Computed values

Crystal	Symmetry	System	Functional	Remark	Cell volume per atom [Å³ per atom]
Sc-Mn-Zn compound ScMn2Zn4	I4/mmm, no. 139	-	r²SCAN	not the ground state; doubtful: two programs disagree under PBEsol	16
Ta2Sn2S7Se	P3m1, no. 156	external pressure of 2 GPa	DFT-LDA	-	19
beryllium mercury zinc telluride (Be3HgZn3Te7)	R3m, no. 160	-	GGA-PBEsol	-	26
Al4InGaP4As2	Cm, no. 8	uniaxial [001] strain of +1.5%	MACE-MPA-0 (machine-learned potential)	-	23
barium strontium lead telluride (BaSrPb2Te4)	P2/m, no. 10	-	GGA-PBEsol	-	36
Ta-Pt-Al compound TaPt2Al5	I4/mmm, no. 139	-	HSE	-	15
C5H5Cl3Zr	P2_1/m, no. 11	external pressure of 1.5 GPa	r2SCAN+D3(BJ)	-	13
zirconium germanide (ZrGe3)	Cmcm, no. 63	-	PET-MAD-S 1.6 (machine-learned potential)	-	18
vanadium molybdenum germanide (V4MoGe3)	I4/mcm, no. 140	-	GGA-PBEsol	-	14
V-Fe-Pt-Ni compound V2Fe2PtNi3	I4mm, no. 107	-	PET-OMat-S (machine-learned potential)	-	12
Co-Cu-Ag compound Co6CuAg	Pmm2, no. 25	external pressure of 2.5 GPa	r²SCAN	-	12
scandium hafnium nitride (Sc3Hf2N4)	R-3m, no. 166	uniaxial [0001] strain of -0.5%	r²SCAN	-	13